* Fe13Ni [Amm2], -1.5% biaxial strain in the (100) plane: PET-OMat-S (machine-learned potential) E_strained − E_unstrained 5.605 meV atom⁻¹, average in-plane stress (tensile positive) -6.387 GPa
* ilmenite-type cadmium metastannate, -1% uniaxial strain along [11-20]: DFT (LDA) E_strained − E_unstrained 0.692 meV atom⁻¹, uniaxial stress σ (positive in tension) -1.716 GPa
* TiPtS2Se2 [P-3m1], -2.25% biaxial strain in the (11-20) plane: optB88-vdW E_strained − E_unstrained 6.213 meV atom⁻¹, average in-plane stress (tensile positive) -2.184 GPa
* GeS2 [I-42d], +3% uniaxial strain along [001]: DFT-PBEsol E_strained − E_unstrained 0.934 meV atom⁻¹, uniaxial stress σ (positive in tension) 0.433 GPa
* In5P2As3 [I-4m2], +1.6% biaxial strain in the (110) plane, other dimensions held: SOGGA11 E_strained − E_unstrained 4.773 meV atom⁻¹, average in-plane stress (tensile positive) 1.818 GPa
* Tl2VSCl5 [I4mm], +2% biaxial strain in the (001) plane: DFT-r2SCAN E_strained − E_unstrained 1.199 meV atom⁻¹, average in-plane stress (tensile positive) 0.428 GPa
* Cu3CS4 [I-42m], -1% uniaxial strain along [001]: r2SCAN+D3(BJ)-ATM E_strained − E_unstrained 0.336 meV atom⁻¹, uniaxial stress σ (positive in tension) -0.755 GPa
* HfTiV2N4 [Pmm2], +0.8% uniaxial strain along [001]: GFN1-xTB (tight binding) E_strained − E_unstrained 0.624 meV atom⁻¹, uniaxial stress σ (positive in tension) 1.787 GPa
* Ba2SnTiO6 [Fm-3m], -4.5% uniaxial strain along [110], other dimensions held: DFT-PBEsol E_strained − E_unstrained 29.34 meV atom⁻¹, uniaxial stress σ (positive in tension) -16.13 GPa
* Pb5Mg2Se2Te5 [R3m], +1.5% biaxial strain in the (0001) plane: DFT-PBEsol E_strained − E_unstrained 2.741 meV atom⁻¹, average in-plane stress (tensile positive) 0.982 GPa
* Ag2Al [Pmmn], -1.5% biaxial strain in the (001) plane: EAM (force field) E_strained − E_unstrained 3.800 meV atom⁻¹, average in-plane stress (tensile positive) -2.460 GPa
* Fe7Ni [Pmmm], -1% biaxial strain in the (100) plane: EAM (force field) E_strained − E_unstrained 1.172 meV atom⁻¹, average in-plane stress (tensile positive) -1.637 GPa
* Mg4La2AuAg [Amm2], +2.4% biaxial strain in the (010) plane: PET-MAD-S 1.6 (machine-learned potential) E_strained − E_unstrained 4.614 meV atom⁻¹, average in-plane stress (tensile positive) 1.092 GPa
* Ca2Ti2SnO8 [C2/m], +3% uniaxial strain along [001]: r2SCAN+D3(BJ)-ATM E_strained − E_unstrained 7.025 meV atom⁻¹, uniaxial stress σ (positive in tension) 5.948 GPa
* Ca3ScNSb2 [Immm], +1% uniaxial strain along [010]: DFT-r2SCAN E_strained − E_unstrained 0.907 meV atom⁻¹, uniaxial stress σ (positive in tension) 1.236 GPa
* Zr4NiGaN2 [P-6m2], -0.75% biaxial strain in the (0001) plane: MACE-MPA-0 (machine-learned potential) E_strained − E_unstrained 1.255 meV atom⁻¹, average in-plane stress (tensile positive) -1.756 GPa
* Cd4SeTeS2 [Amm2], +1.6% biaxial strain in the (100) plane, other dimensions held: PET-OMat-S+D3(BJ) (machine-learned potential) E_strained − E_unstrained 4.974 meV atom⁻¹, average in-plane stress (tensile positive) 1.691 GPa
* CdHgSeTe [Pmm2], +1% biaxial strain in the (010) plane: DFT-PBEsol E_strained − E_unstrained 1.216 meV atom⁻¹, average in-plane stress (tensile positive) 0.693 GPa
* Zn2Hg2SSe3 [P3m1], +2.4% biaxial strain in the (0001) plane: PBEsol+U E_strained − E_unstrained 7.949 meV atom⁻¹, average in-plane stress (tensile positive) 2.230 GPa
* Na2UO4 [Pbam], +4.5% shear strain between [100] and [010]: PET-OMat-S (machine-learned potential) E_strained − E_unstrained 2.406 meV atom⁻¹, shear stress component 1.203 GPa
* TiWCSi [R3m], -2.4% biaxial strain in the (0001) plane: PET-MAD-S 1.6 (machine-learned potential) E_strained − E_unstrained 11.18 meV atom⁻¹, average in-plane stress (tensile positive) -5.497 GPa
* Ba6SiGeO2 [I-42m], -1.5% uniaxial strain along [110]: DFT-PBEsol E_strained − E_unstrained 1.326 meV atom⁻¹, uniaxial stress σ (positive in tension) -0.893 GPa
* Sc6Ru4FeCo [P4/mmm], +3% uniaxial strain along [100], other dimensions held: CHGNet 0.3.0 (machine-learned potential) E_strained − E_unstrained 6.141 meV atom⁻¹, uniaxial stress σ (positive in tension) 3.842 GPa
* WMo11 [Immm], +3.6% shear strain between [001] and [010]: EAM (force field) E_strained − E_unstrained 7.406 meV atom⁻¹, shear stress component 4.219 GPa